| Formula | Symmetry | Case | Method | Remark | Surface energy σ [J/m²] |
|---|---|---|---|---|---|
| Mg4ON2 | R3m | (10-14) surface | r2SCAN+rVV10 | may be polar | 1.6 |
| (311) cubic TcFeAl2 surface | No. 225 | - | DFT (r2SCAN) | - | 2.3 |